crystal & space group & case & theory & result \\
\hline
TlNbOF4 & C2 & - & DFT (PBEsol) & heat of formation -2.72 eV per atom \\
FePt2Au & P4/mmm & - & r2SCAN meta-GGA & magnetic moment per atom 1.02 μB per atom \\
Ti3AlC & Pm-3m & substitutional Nb on the Ti site, 1 out of 24 & r²SCAN+D3(BJ)-ATM+SOC & D(E) averaged from about 0.4 eV below to about 0.4 eV above EF 0.648 states/eV per atom \\
HfNb2Si2 & - & (100) thin film, ≈10-Å-thick layer with the outermost Nb substituted by Zr, indices in the ordered crystal's lattice basis & DFT (PBEsol) & work function 3.72 eV \\